Computed values

4H-SiC (P63mc), interstitial C next to interstitial H, 4H polytype, charge 0, spin 1/2, about Cs symmetry, nucleus: C with 4 Si at 1.88 to 1.91 Å, 3.01 Å from the atom with the most spin, mean of 2 alike by PBEsol on HSE06 geometries -> isotropic HFCC for ¹³C 20.1 MHz, ¹³C anisotropic hyperfine parameter b (A∥ = a + 2b) 1.73 MHz, spin-up minus spin-down electron count in the atom's Voronoi cell 0.018 electrons
β-Si3N4(0001) with NH2 and NH coverages of 6.0 and 6.0 nm⁻², etch step (*N)2(*NH)SiH + H2O(g) → (*N)2(*NH)Si(OH) + H2(g) (H2O replacing H), lateral cell size: 1.50 nm² by r²SCAN+rVV10 -> newly formed Si–O bond distance in the product state 1.64 Å
Mo(C2H5)I3 adsorbed on Mo(110) by r²SCAN+rVV10//rev-vdW-DF2 (remark: the same calculation in rev-vdW-DF2 missed its lab check; some starts fell apart, so it may be short-lived) -> ΔE_f [Mo(s), CH4(g), HI(g), H2(g) reference] -6.00 eV
bare monoclinic HfO2(-111), etch step Br2(g) → Br (on 1 Hf and 1 O) + Br (on 2 Hf) (Br2 breaking its Br-Br bond), 1.31 nm² cell by RPBE//r²SCAN+rVV10 (remark: not checked against measurements) -> reactant adsorption energy before reaction (negative means binding) 0.03 eV, reaction energy ΔE_r from the isolated reactants to the product 0.26 eV